{"formula": "tetragonal ordered Sr0.5Ca0.5SiP2", "sg": "I-4", "xc": "r²SCAN", "remark": "has imaginary modes", "min. phonon freq. (imag. as negative) [cm-1]": -49, "upper limit of the phonon spectrum [cm-1]": 534, "highest LO phonon frequency at Γ [cm-1]": 534}
{"formula": "Rb2WO4", "sg": "C2/m", "xc": "r²SCAN", "Fröhlich α (electrons)": 4.29, "polaron binding energy for electrons [meV]": 116, "electron effective mass including polaronic renormalisation [m_0]": 1.6, "Fröhlich electron-phonon coupling parameter for holes": 11.9, "average ħω_LO [meV]": 25}